Calculated properties

Within HISS, a regular Si atom (as a self-trapping site) near the interface of HfO2/SiO2 on Si(110) (0.9 Å into the amorphous SiO2 from interface 2, the first interface of SiO2 with HfO2, at a site bonded to 4 O, Fermi level at the VBM of Si) (remark: one site in one model; not checked against measurements) is found to have a ΔEf for charge 0 relative to the neutral site as built of 0.00 eV. a regular N atom (as a self-trapping site) near the interface of SiO2 on Si3N4 (6.2 Å into the amorphous Si3N4 from interface 2, at a site bonded to 3 Si, Fermi level at the VBM of amorphous Si3N4) was studied in HSE06 hybrid DFT (remark: one site in one model; the carrier is trapped on other atoms nearby; not checked against measurements), where its ΔEf for charge +1 relative to the neutral site as built equals 0.03 eV. Within HSE06 hybrid DFT, a regular Si atom (as a self-trapping site) near the interface of HfO2/SiO2 on Si0.75Ge0.25(001) strained to Si (2.4 Å into the amorphous SiO2 from interface 4, the lower (001) face of Si0.75Ge0.25 against SiO2, at a site bonded to 4 O, Fermi level at the VBM of Si0.75Ge0.25) (remark: one site in one model; not checked against measurements) is found to have a ΔEf for charge 0 relative to the neutral site as built of 0.00 eV. Within HSE06 hybrid DFT, a regular near-interface Ge–Ge bond in GeO2/Ge(001) model 2 (0.0 Å into the Ge from interface 1, at a site bonded to 3 Ge + 1 O, Fermi level at the VBM of Ge) (remark: one site in one model; not checked against measurements) is found to have a ΔEf for charge 0 relative to the neutral site as built of 0.00 eV.